First-principles data

formula	symmetry	method	magnetic moment per atom [μ_B/atom]
Mo5As4	I4/m	r²SCAN	0.00